Calculated properties

## free pair of neutral bromine and platinum atoms, interaction energy as a fraction of the bare internuclear repulsion, lowest state identified
scalar-relativistic r2SCAN results
remark: not checked against measurements; lacks spin-orbit coupling, which matters here
screening function (1.8 Å apart): 3.4e-05
screening function (2 Å apart): -0.000125
screening function (2.2 Å apart): -0.000184

## the gas-phase reaction [Zn(OH)2]2 → 2 Zn(OH)2
CCSD(T)//PBE0-D3(BJ) results
remark: not checked against measurements
dissociation enthalpy at 298 K: 167.9 kJ/mol

## process e⁻ + CF$_{3}$CH$_{2}$OCF$_{2}$CHF$_{2}$ → CHF$_{2}$CF$_{2}$O⁻ + CF$_{3}$CH$_{2}$ (DEA, gas phase), parent molecule: 1,1,2,2-tetrafluoroethyl 2,2,2-trifluoroethyl ether
r2SCAN-D4//ωB97X-D3(BJ) results
remark: not checked against measurements
thermochemical threshold energy at 0 K: -0.63 eV

## amorphous oxide of In and Ga in the atomic ratio 1:1, O atom (bonded to 1 In and 2 Ga; to 2 In and 2 Ga without the defect; 3.96 Å from the defect) at an O vacancy (charge +2; the missing O was bonded to 1 In and 2 Ga; nearest metals In at 2.1 Å, Ga at 2.2 Å, Ga at 2.3 Å, Ga at 2.7 Å and Ga at 3.2 Å)
r2SCAN results
remark: such values missed their lab check; a learned potential made the glass; includes a lasting rearrangement of the glass
quadrupole coupling C_Q of ¹⁷O: 4.77 MHz
field-gradient asymmetry η: 0.42

## H_i defect in amorphous In-Zn oxide, cation ratio In:Zn = 5:1
HISS results
remark: a learned potential made the glass; not checked against measurements; some of its traps are shallow in r2SCAN, and may ionise in a larger cell
standard deviation over sites of the energy as a hydroxyl beside two trapped electrons less that as a hydride (charge -1): 0.41 eV

## thermal ALD of CuAl2 on Al-terminated θ-CuAl2(001) from Cu(acac)2, then Al(CH3CH(CH2)CH3)3, doses: 10 Pa for 2 s then 100 Pa for 10 s, with 5 s purges, acac: acetylacetonate
a mean-field microkinetic model on RPBE//rev-vdW-DF2 (worse than guessing on published processes) results
remark: this model missed its lab check; the precursor already loosens a ligand as it lands; the model has no sink for the precursor's carbon, so any that stays limits growth; saturation is unsure, as dense layers rebuild the surface; no growth of CuAl2, with solid Al2O3 favoured; that may be false, as this functional puts deposition too far uphill
net Al growth per cycle (400 °C): 0.00 atoms/nm²
net Cu growth per cycle (400 °C): 0.00 atoms/nm²

## Pd4S in P-421c, r2SCAN structure
HSE06 results
mean Fermi velocity: 4.18 ×10⁵ m/s

## amorphous oxide with a metal composition of In:Ga:Zn = 2:1:2, Ga atom (bonded to 5 O; 3.86 Å from the defect) at an O vacancy holding one H (charge +1; as H on metal; the missing O was bonded to 2 In and 2 Zn; nearest metals Zn at 1.8 Å, Zn at 1.9 Å, In at 2.2 Å, In at 2.6 Å and Ga at 3.4 Å)
LAK on r2SCAN geometries results
remark: such values missed their lab check; a learned potential made the glass
quadrupole coupling C_Q of ⁷¹Ga: 11.7 MHz

## surface-hydroxylated m-HfO$_{2}$($\bar{1}$11) (2.3 OH_t and 2.3 OH_br per nm²), C atom (bonded to 3 H and In; one of 2 alike) of intact adsorbed InMe3, areal coverage of 0.76 per square nanometer
PBEsol ΔSCF on r2SCAN+rVV10 geometries results
remark: its lab check passed, but had no case like this
core-level C 1s binding energy (from the vacuum level of the adsorbate-free surface, calibrated to one measured line): 288.80 eV

## gas-phase ion-pair formation e⁻ + HfF2(NMe2) → HfF2⁺ + NMe2⁻ + e⁻
ωB97M-V//ωB97X-D3(BJ) results
remark: not checked against measurements
thermochemical threshold energy at 0 K: 11.11 eV

## rutile GeO$_{2}$ in P4$_{2}$/mnm, No. 136
r2SCAN+rVV10 with PBEsol's Born charges and ε∞ results
remark: this method missed its lab check
static permittivity (at 0 K): 12.8

## bare cubic TaN(100), distorted, B atom (in B2H6; bonded to 3 H, and to N and Ta of the surface) of reacted B2H6 (rearranged), coverage 0.65 per nm²
PBEsol ΔSCF on r2SCAN+rVV10 geometries results
remark: not checked against measurements; the thin slab distorts; the surface is metastable, as it has a lower form; the slab is probably too thin, so it may be 0.4 eV off; other products may be lower
core-level B 1s binding-energy shift (relative to B bonded to 4 H and B in gaseous B2H6, after adding the adsorbate-free surface's work function): -2.72 eV